At the DFT (PBEsol) level, Al₂Pd₅Np (I4/mmm, No. 139) shows an energy to promote an f electron to empty band states (Hubbard-I limit) of 0.6 eV.
At the DFT (PBEsol) level, Pt₂ScPr₂ (R3̄, No. 148) shows an energy to promote an f electron to empty band states (Hubbard-I limit) of 3.4 eV.
At the DFT (PBEsol) level, GdHSe (P-6m2) shows an energy to promote an f electron to empty band states (Hubbard-I limit) of 8.9 eV.